Simulation summary

DFT (r2SCAN) gives the SnSe (1 1 0) surface [I4/mmm, tetragonal] (6.0-Å-thick slab) a surface energy of 0.12 J/m2.
PBEsol+D3(BJ) predicts that the (11-20) surface of Cd3STe2 [P3m1] (11.1 Å film) (remark: doubtful: it includes the strain energy of another functional's geometry) has a surface energy of 0.44 J/m2.
hybrid DFT (HSE06) predicts that the (010) surface of Sn5Se6 [C2/m] (18.4 Å film) (remark: doubtful: it includes the strain energy of another functional's geometry) has a surface energy of 0.33 J/m2.
DFT-PBEsol predicts that the Pd8Cu3 (0 0 1) surface [C2/m, monoclinic] (9.4-Å-thick slab) has a surface energy of 2.07 J/m2.
MACE-MPA-0 (machine-learned potential) gives the CuZnOS (11-20) surface [P3m1, trigonal] (8.3-Å-thick slab) a surface energy of 0.39 J/m2.
r2SCAN+SOC predicts that the ScPdAg (0 1 0) surface [Cmcm, orthorhombic] (13.7-Å-thick slab) has a surface energy of 1.72 J/m2.
DFT-PBEsol gives the MnNi3Ga2 (10-10) surface [P-3m1, trigonal] (7.0-Å-thick slab) a surface energy of 1.93 J/m2.
DFT (r2SCAN) gives the CaLa4Zn5 (1 1 0) surface [P4/mmm, tetragonal] (7.8-Å-thick slab) a surface energy of 0.83 J/m2.
MS-PBEl predicts that the (100) surface of Mg8Bi [I4/mmm] (14.6 Å film) (remark: doubtful: it includes the strain energy of another functional's geometry) has a surface energy of 0.72 J/m2.
hybrid DFT (HSE06) gives the (010) surface of NiTi [Pnma] (8.1 Å film) (remark: doubtful: it includes the strain energy of another functional's geometry) a surface energy of 2.42 J/m2.
DFT (LDA) predicts that the ZrCoGa2 (0 1 0) surface [Cmcm, orthorhombic] (9.4-Å-thick slab) (remark: doubtful: it includes the strain energy of another functional's geometry) has a surface energy of 1.88 J/m2.
PET-OMat-S (machine-learned potential) gives the VNi2Zn (1 1 0) surface [P4/mmm, tetragonal] (9.0-Å-thick slab) a surface energy of 2.21 J/m2.
DFT (r2SCAN) gives the BaScAuTe3 (0 1 0) surface [P2_1/m, monoclinic] (13.0-Å-thick slab) a surface energy of 0.43 J/m2.
DFT-PBEsol gives the Pd7Cu4Ga (10-10) surface [P-3m1, trigonal] (3.7-Å-thick slab) a surface energy of 1.85 J/m2.
hybrid DFT (HSE06) predicts that the (100) surface of BaMn2Bi2 [I4/mmm] (9.1 Å film) (remark: not the ground state; doubtful: it includes the strain energy of another functional's geometry) has a surface energy of 0.73 J/m2.
HISS gives the PbSn4S5 (1 0 0) surface [I4, tetragonal] (18.3-Å-thick slab) (remark: doubtful: it includes the strain energy of another functional's geometry) a surface energy of -0.27 J/m2.
DFT (r2SCAN) gives the (100) surface of V2MoB4 [Immm] (7.5 Å film) a surface energy of 3.55 J/m2.
PET-MAD-S 1.6 (machine-learned potential) gives the ZrTiZnGa (1 0 0) surface [I-4m2, tetragonal] (6.2-Å-thick slab) a surface energy of 1.78 J/m2.
DFT (LDA) predicts that the RhAsTe (0 0 1) surface [P2_13, cubic] (12.3-Å-thick slab) (remark: doubtful: it includes the strain energy of another functional's geometry) has a surface energy of 1.14 J/m2.
DFT-PBEsol predicts that the Ti4Fe (1 0 0) surface [I4/m, tetragonal] (10.6-Å-thick slab) has a surface energy of 2.44 J/m2.
PET-MAD-S 1.6 (machine-learned potential) predicts that the Fr2Na3Br5 (1 0 0) surface [C2/m, monoclinic] (13.2-Å-thick slab) has a surface energy of 0.23 J/m2.
hybrid DFT (HSE06) predicts that the LaCo2Ga5 (1 0 0) surface [Immm, orthorhombic] (9.9-Å-thick slab) (remark: doubtful: it includes the strain energy of another functional's geometry) has a surface energy of 1.41 J/m2.
r2SCAN+rVV10 predicts that the (010) surface of LiMnF4 [P21/c] (7.0 Å film) has a surface energy of 0.58 J/m2.
DFT (LDA) predicts that the Nb4B2SnS (11-20) surface [P-6m2, hexagonal] (4.9-Å-thick slab) (remark: doubtful: it includes the strain energy of another functional's geometry) has a surface energy of 2.76 J/m2.
vdW-DF-cx predicts that the (010) surface of Sc6Sb3AsSe2 [C2/m] (17.7 Å film) (remark: doubtful: it includes the strain energy of another functional's geometry) has a surface energy of 1.14 J/m2.
DFT-PBEsol gives the TiW2CrN2 (1 1 0) surface [P4mm, tetragonal] (4.2-Å-thick slab) a surface energy of 2.30 J/m2.
r2SCAN+SOC predicts that the WIr2In (1 1 0) surface [P4/mmm, tetragonal] (16.1-Å-thick slab) has a surface energy of 2.19 J/m2.
DFT-PBEsol gives the ordered In0.2Ga0.8Sb (1 0 0) surface [I-4, tetragonal] (19.6-Å-thick slab) a surface energy of 0.66 J/m2.
DFT-PBEsol gives the BaMgPtGe2 (1 0 0) surface [I-4m2, tetragonal] (8.8-Å-thick slab) a surface energy of 0.87 J/m2.
DFT (r2SCAN) predicts that the Zr2Pd4ZnAl (10-10) surface [P-3m1, trigonal] (11.1-Å-thick slab) has a surface energy of 2.05 J/m2.
LDA+U gives the SrNiO3 (10-10) surface [P6_3mc, hexagonal] (9.3-Å-thick slab) (remark: doubtful: it includes the strain energy of another functional's geometry) a surface energy of 0.90 J/m2.
EAM (force field) gives the Al2Cu (0 1 0) surface [P2_1/m, monoclinic] (9.7-Å-thick slab) a surface energy of 1.27 J/m2.